With r²SCAN, we obtain for Y2Rh2Cu (space group C2/c) an imaginary part of the interband dielectric function at 0.5 eV of 42, an imaginary part of the interband dielectric function at 0.75 eV of 40, an imaginary part of the interband dielectric function at 1 eV of 34, an imaginary part of the interband dielectric function at 1.25 eV of 29, an imaginary part of the interband dielectric function at 1.5 eV of 23 and an imaginary part of the interband dielectric function at 2 eV of 21.